{"formula": "Li2ZnSiS4", "sg": "I-4", "case": "(100)-oriented surface", "xc": "r²SCAN+rVV10", "E_surf [J m⁻²]": 0.74}
{"formula": "Sc3Rh4Hg", "sg": "R-3m", "case": "(01-15)-oriented surface", "xc": "r²SCAN", "work function φ [eV]": 3.70}
{"formula": "Sc5Mo2C7", "sg": "Imm2", "xc": "r²SCAN", "net magnetic moment μ [μB/atom]": 0.00}
{"formula": "epsilon-In2S3", "xc": "HSE", "calculated minimum vertical gap between the valence and conduction bands [eV]": 1.70, "mass density [g/cm3]": 4.89, "formation energy ΔEcp relative to the most competing phases [meV/atom]": 33, "measured": "In2S3 (β, I41/amd): smallest direct gap 2.03 eV (300 K, optical), density 4.61 g/cm³"}